{"formula": "Bi2 In2 Sn1", "sg": "C2/m", "xc": "HSE06", "remark": "doubtful", "density of states within about 0.4 eV of the Fermi level [states/eV per atom]": 0.357}
{"formula": "Ag12InSn3", "sg": "P4/mmm", "case": "neutral Sn interstitial, 32-atom cell, from the pure elements", "xc": "r2SCAN", "remark": "doubtful", "defect formation energy [eV]": 2.9}